Computed values

alpha-quartz GeO2, Cl hopping between interstitial positions, path: the lowest for long-range travel along one line, charge -1 by GGA-PBEsol (remark: a rival form or path lies close; not checked against measurements) -> activation volume for migration (positive when the barrier increases with pressure) 1.7 Å³, biaxial strain sensitivity of the activation energy for migration, (001) plane, tension positive -7 meV/%, lowest (signed) strain coefficient of the migration energy among orientations, under uniaxial tension along [100] -33 meV/%, (∂Em/∂ε)_max over orientations, uniaxial stress along [100], tension positive 20 meV/%